formula	space group	case	method	remark	result
InGa2P2Bi	Cm	-	PET-OMAD-S (machine-learned potential)	-	shear modulus (Hill average) 28.84 GPa; Young's modulus (Hill average) 74.24 GPa; Poisson's ratio (Hill average) 0.287; longitudinal speed of sound in a polycrystal 4.077 km/s; transverse speed of sound in a polycrystal 2.229 km/s; elastic Debye temperature 253.0 K
GaPt2TiSr	I-4m2	(001) biaxial strain, ε = -1.5%	DFT (PBEsol)	-	volume 19 Å³ per atom
Al6IrNiRh4	I4/mmm	-	HSE06 hybrid DFT	-	elastic constant C33 355.6 GPa; elastic constant C44 121.8 GPa; Poisson's ratio (Hill average) 0.295; longitudinal speed of sound in a polycrystal 6.312 km/s; transverse speed of sound in a polycrystal 3.405 km/s; elastic Debye temperature 481.7 K
RhAsSe	P213	-	DFT (PBEsol)	-	calculated smallest direct gap 1.324 eV
Al2O3 (aluminum oxide)	R3m	(0001) biaxial strain, ε = +1.5%	DFT (PBEsol)	-	energy relative to the unstrained cell 6.614 meV/atom; mean in-plane stress, positive in tension 7.688 GPa
Ba2ZnAl	R3m	-	PET-OMAD-S (machine-learned potential)	-	elastic constant C11 33.18 GPa; elastic constant C12 1.17 GPa; elastic constant C13 0.33 GPa; elastic constant C33 -0.79 GPa; elastic constant C44 -0.48 GPa
ordered Ti0.5Zr1.5Ga	Fmm2	constrained to the HfZr3Ga2 lattice	DFT (PBEsol)	-	electron-phonon coupling constant λ 0.522; electrons' mean free path at 300 K 2.702 nm
TaTlSrBaO6	F-43m	-	r²SCAN+D3(BJ)-ATM	-	mean electron mass 0.36 electron masses
ordered Ba0.75Ca0.25Se	P4/mmm	uniaxial ε_[110] = -4.5%, ε⊥ = 0	HSE06 hybrid DFT	-	calculated band gap 2.6 eV
Hf3Bi2	R-3m	-	r2SCAN meta-GGA	-	energy of formation -0.1 eV per atom
Pd3Si	Pm-3m	-	SCAN	-	density of states within about 0.2 eV of the Fermi level 0.269 states/eV per atom; mean Fermi velocity 2.444 10⁵ m/s
Ca6GeO8	Fm-3m	-	HSE06 hybrid DFT	-	calculated band gap 4.4 eV
VNbN2	P-6	-	rev-vdW-DF2	doubtful: it includes the strain energy of another functional's geometry	energy of formation -1.3 eV per atom
CuAcOTe	P4/nmm	(001) biaxial strain, ε = +1%	r2SCAN meta-GGA	-	energy relative to the unstrained cell 1.614 meV/atom; mean in-plane stress, positive in tension 1.170 GPa
BaCaLa2Ir	P4/mmm	-	optB88-vdW	-	elastic constant C33 75.33 GPa; elastic constant C44 15.23 GPa; Poisson's ratio (Hill average) 0.307; longitudinal speed of sound in a polycrystal 3.573 km/s; transverse speed of sound in a polycrystal 1.885 km/s; elastic Debye temperature 187.9 K
Sn2Zn2SSe2Te	Pmm2	-	DFT (PBEsol)	-	density of states within about 0.2 eV of the Fermi level 0.252 states/eV per atom